{"formula": "film of HfGe2 on CdTe(001)", "xc": "r2SCAN with HSE06 band edges", "remark": "this method failed a lab check: a barrier's change between two contacts on one III–V crystal; this method failed a lab check: a barrier's change between two nitrides or other such compounds on Si or Ge", "n-type Schottky barrier height [eV]": 0.267, "p-type Schottky barrier height [eV]": 0.976}
{"formula": "IrGe on ZnTe(001)", "xc": "r2SCAN with HSE06 band edges", "remark": "this method failed a lab check: a barrier's change between two contacts on one III–V crystal; this method failed a lab check: a barrier's change between two nitrides or other such compounds on Si or Ge", "n-type Schottky barrier height [eV]": 1.53, "p-type Schottky barrier height [eV]": 0.432}
{"formula": "Ba2ZnO3(001) contacted by TiAl3(001)", "xc": "r2SCAN+rVV10 with HSE06 band edges", "remark": "this method failed a lab check: a barrier's change between two metals on one substrate", "n-type Schottky barrier height [eV]": 1.02, "p-type Schottky barrier height [eV]": 3.45}
{"formula": "ZnSiO3(110) contacted by Pt3Si(110)", "xc": "r2SCAN+rVV10 with HSE06 band edges", "remark": "this method failed a lab check: a barrier's change between two metals on one substrate", "n-type Schottky barrier height [eV]": 2.45, "p-type Schottky barrier height [eV]": 3.10}
{"formula": "PbF2(111) contacted by Zr(0001)", "xc": "r2SCAN+rVV10 with HSE06 band edges", "remark": "this method failed a lab check: a barrier's change between two metals on one substrate", "n-type Schottky barrier height [eV]": 1.86, "p-type Schottky barrier height [eV]": 3.57}
{"formula": "Mo3Si on SiGe(110)", "xc": "r2SCAN with HSE06 band edges", "n-type Schottky barrier height [eV]": 0.698, "p-type Schottky barrier height [eV]": 0.336}
{"formula": "P63/mmc Os(10-10) on Fm-3m LiH(100)", "xc": "r2SCAN+rVV10 with HSE06 band edges", "remark": "this method failed a lab check: a barrier's change between two metals on one substrate", "n-type Schottky barrier height [eV]": 0.826, "p-type Schottky barrier height [eV]": 3.14}
{"formula": "hexagonal CdS(10-10) contacted by Ti2GaC(0001)", "xc": "r2SCAN+rVV10 with HSE06 band edges", "remark": "this method failed a lab check: a barrier's change between two metals on one substrate", "n-type Schottky barrier height [eV]": 0.466, "p-type Schottky barrier height [eV]": 1.73}
{"formula": "single-layer MoTe2/Ru(10-10) interface", "xc": "r2SCAN+rVV10 with HSE06 band edges", "remark": "this method failed a lab check: a barrier's change between two contacts, against spectra", "n-type Schottky barrier height [eV]": 0.777, "p-type Schottky barrier height [eV]": 0.598}
{"formula": "Y on InAs(001)", "xc": "r2SCAN with HSE06 band edges", "remark": "this method failed a lab check: a barrier's change between two contacts on one III–V crystal; this method failed a lab check: a barrier's change between two nitrides or other such compounds on Si or Ge", "n-type Schottky barrier height [eV]": -0.895, "p-type Schottky barrier height [eV]": 1.14}
{"formula": "Pm-3m MgAg(110) on P4mm BaTiO3(110)", "xc": "r2SCAN+rVV10 with HSE06 band edges", "remark": "this method failed a lab check: a barrier's change between two metals on one substrate", "n-type Schottky barrier height [eV]": 0.0373, "p-type Schottky barrier height [eV]": 3.25}
{"formula": "AlGaN2(010) [wurtzite (10-10)] contacted by hexagonal Co(10-11)", "xc": "r2SCAN+rVV10 with HSE06 band edges", "remark": "this method failed a lab check: a barrier's change between two metals on one substrate", "n-type Schottky barrier height [eV]": 1.94, "p-type Schottky barrier height [eV]": 2.44}
{"formula": "OsAl2(001) contacted by bcc W(110), fit 2", "xc": "r2SCAN+rVV10 with HSE06 band edges", "remark": "this method failed a lab check: a barrier's change between two metals on one substrate", "n-type Schottky barrier height [eV]": 0.375, "p-type Schottky barrier height [eV]": 0.659}
{"formula": "Fm-3m TiN(100) on Fm-3m LuN(100)", "xc": "r2SCAN+rVV10 with HSE06 band edges", "remark": "this method failed a lab check: a barrier's change between two metals on one substrate", "n-type Schottky barrier height [eV]": -0.0855, "p-type Schottky barrier height [eV]": 1.15}
{"formula": "ThCu2P2(0001) contacted by Au(111)", "xc": "r2SCAN+rVV10 with HSE06 band edges", "remark": "this method failed a lab check: a barrier's change between two metals on one substrate", "n-type Schottky barrier height [eV]": 0.0128, "p-type Schottky barrier height [eV]": 0.336}
{"formula": "La2Si2O7(001) contacted by Au(111)", "xc": "r2SCAN+rVV10 with HSE06 band edges", "remark": "this method failed a lab check: a barrier's change between two metals on one substrate", "n-type Schottky barrier height [eV]": 3.83, "p-type Schottky barrier height [eV]": 3.11}